First-principles data

1. barium vanadium fluoride BaV2F7 (P2_1/c, #14): HSE06 calculated electronic band gap 1.00 eV
2. La6Ru2In intermetallic (C2/m, #12): r²SCAN mean La Bader volume 27.4 Å³, mean Ru Bader volume 27.1 Å³, mean In Bader volume 46.5 Å³
3. NbV8Mo3 intermetallic (P3m1, #156): r²SCAN mean interband ε″ (800–2500 nm) 50
4. yttrium nickel iridium arsenide Y2Ni3IrAs4 (P-4m2, #115): r²SCAN B_0 142 GPa